Calculated properties

compound; space group; system; functional; remark; result
cubic VCrMnSi; F-43m; neutral point defect Va(Cr), vs. pure elements, 32 atoms/cell; PBEsol; -; formation energy 0.91 eV
Hg2Zn3S4Se; Cm; (010) surface, 5.9 Å film; HISS; -; computed minimum direct band gap 2.947 eV
YSc5S6; C2/m; (010) surface, 5.5 Å film; HISS+SOC; -; work function Φ 2.71 eV
monoclinic CsBC4N4; C2/c; point defect Cd(B), 1 out of 4; AM05; -; "total magnetic moment per cell 1 Bohr magnetons; max. atomic spin moment m_s 0.126 Bohr magnetons"
trigonal Ga6P5As; P31m; (10-10) surface, 17.4 Å slab; r2SCAN; -; computed minimum direct band gap 1.825 eV
orthorhombic CaAgGe2; Pnma; (110) surface, 9.2 Å slab; HISS; -; computed E_g 0.00 eV
trigonal BaTaRhO6; P312; (11-20) surface, 10.5 Å slab; LDA; -; conduction band minimum below the vacuum level 5.97 eV
orthorhombic SrNiF4; Cmc21; (010) surface, 14.3 Å slab; HSE06; not the ground state; "mean NN distance 2.068 angstrom; film thickness measured between the outermost atomic centers 13.09 angstrom; shortest nearest-neighbor distance 1.957 angstrom"